DFT results

Compound; Case; Functional; Remark; Peak cross-section of the O K-edge absorption (1st of 4 peaks) [Mb]; Peak cross-section of the O K-edge absorption (2nd of 4 peaks) [Mb]; Peak cross-section of the O K-edge absorption (3rd of 4 peaks) [Mb]; Peak cross-section of the O K-edge absorption (4th of 4 peaks) [Mb]
amorphous InGaZnO₄ (a-InGaZnO₄); O atom (neighbours Ga at 1.90 Å (which has 4 O), Zn at 2.05 Å (4 O), In at 2.16 Å (5 O), In at 2.30 Å (6 O)), defect-free, quenched sample 3, 1 eV broadening, energy scale calibrated to ZnO's measured peak; LAK with a full core hole on r2SCAN geometries; "not checked against measurements; a learned potential made the glass"; 1.27; 0.83; 0.71; 0.37